crystal  space group  system  experimental value  method  remark  calculated Eg [eV]
Sn2HfSc3C2  P3m1  -  -  HSE06 hybrid DFT  -  0.00
InCuSiS4  I-4  lattice fixed to that of CuInSiSe4  -  HSE06 hybrid DFT  -  2.27
Fe2BaPAs  I4mm  +1.5% axial strain along [100] at fixed cross-section  -  HSE06 hybrid DFT  -  0.00
Cd3BeS4  P-43m  (001)-plane biaxial strain: +0.5%  -  BLYP+D3(BJ)  -  1.67
Sc3In3YN7  R3m  -  -  WC  -  1.28
cinnabar (HgS)  P3221  -  band gap 2.0 eV (red form)  revPBE0  -  3.02
Zn3HgMg2S6  P3m1  -  -  evGW0@r2SCAN  -  2.26
ZrMgN2  R-3m  -  -  QSGW  doubtful: the step to a band edge, which was taken from another method's bands, may not hold here  2.40
Sr5BaSSe3Te2  Cm  -  -  mBJ  -  2.65
ZnCdMg2S4  I-42m  -  -  DD-r2SCANH  -  4.26
B2BrI5  Pm  P = 4 GPa  -  B1WC  -  3.11
AlB2N3  P-4m2  P = 4.5 GPa  -  HSE06 hybrid DFT  -  3.52
Sc2Te2Se  Cc  -  -  DSH  -  1.35
CdMg3O4  Cmmm  -  -  DD-r2SCANH  -  5.23
BeCdSe2  P-4m2  +1% biaxial strain in the (001) plane, other dimensions held  -  WC  -  1.41
Sr2SSe  P4/mmm  (110)-plane biaxial strain: -1.5%  -  RS-DDH  -  3.54